## ordered HgS0.25Se0.5Te0.25 [P2/m], using the Pb4SSe2Te cell parameters
DFT-r2SCAN results
near-Fermi-level density of states (DOS, window half-width ≈ 0.2 eV): 0.679 states/eV per atom

## ordered InP0.25Sb0.75 [I222]
optB88-vdW results
near-Fermi-level density of states (DOS, window half-width ≈ 0.2 eV): 0.396 states/eV per atom

## BaV2PbO6 [P4/mmm]
WC results
near-Fermi-level density of states (DOS, window half-width ≈ 0.2 eV): 0.353 states/eV per atom
spin polarization P close to the Fermi level: 16.47 %
maximum site-projected spin moment: 0.373 Bohr magnetons

## RuFeNi4 [Pmmm]
DFT-PBEsol results
near-Fermi-level density of states (DOS, window half-width ≈ 0.2 eV): 1.028 states/eV per atom
spin polarization P close to the Fermi level: 1.48 %
maximum site-projected spin moment: 2.682 Bohr magnetons

## LaRe2B2 [I4/mmm]
OFR2 results
near-Fermi-level density of states (DOS, window half-width ≈ 0.2 eV): 0.478 states/eV per atom

## Cu4ZnAl [P-1]
SOGGA11 results
near-Fermi-level density of states (DOS, window half-width ≈ 0.2 eV): 0.271 states/eV per atom

## CdGeS2 [P4/mmm], using the MgGeS2 cell parameters
DFT-PBEsol results
near-Fermi-level density of states (DOS, window half-width ≈ 0.2 eV): 0.094 states/eV per atom
polycrystalline shear modulus in the Voigt-Reuss-Hill approximation: 45.28 GPa
VRH-averaged elastic modulus E: 118.4 GPa
elastic constant C11: 160.8 GPa
elastic constant C12: 102.9 GPa
elastic constant C13: 42.58 GPa

## BaPt2As [I-42d]
BEEF-vdW results
near-Fermi-level density of states (DOS, window half-width ≈ 0.2 eV): 0.306 states/eV per atom